Simulation summary

wurtzite aluminium nitride (P63mc), complex formed by a N self-interstitial and Al-site Sc, charge +2, spin 1/2, about Cs symmetry, nucleus: N with 1 N at 1.18 Å, 1 Al at 1.93 Å and 1 Sc at 2.34 Å, part of the defect and with the most spin, mean of 2 alike
functional: r²SCAN on HSE06 geometries
remark: in a test radical the isotropic part was over 25% off the all-electron value
isotropic part of the nitrogen-14 hyperfine tensor: 22.7 MHz
¹⁴N anisotropic hyperfine constant b (A∥ = a + 2b): 22.6 MHz

α-gallium mononitride, complex formed by a Ga vacancy defect and Ga-site Mn, charge +2, spin 5/2, about Cs symmetry, nucleus: N with 3 Ga at 1.93 to 1.94 Å, 5.13 Å from the atom with the most spin
functional: PBEsol on HSE06 geometries
remark: a state with opposed spins is lower; the ground state is unsure; not a gapped ground state in this method
isotropic part of the nitrogen-14 hyperfine tensor: 4.83 MHz
¹⁴N anisotropic hyperfine constant b (A∥ = a + 2b): 6.26 MHz
¹⁴N NQCC: 2.98 MHz
Voronoi spin population of the atom: 0.717 electrons

h-BN (P63/mmc), N on B's site next to a vacancy of B, at the measured lattice, charge 0, spin 1/2, about Cs symmetry, nucleus: N with 2 B at 1.38 to 1.40 Å, 2.47 Å from the atom with the most spin
functional: HSE
isotropic part of the nitrogen-14 hyperfine tensor: 102 MHz
¹⁴N anisotropic hyperfine constant b (A∥ = a + 2b): 19.0 MHz
¹⁴N NQCC: 0.77 MHz
EFG asymmetry (V_xx − V_yy)/V_zz: 0.84
Voronoi spin population of the atom: 0.387 electrons
s-orbital spin population in the atom's PAW sphere: 0.039 electrons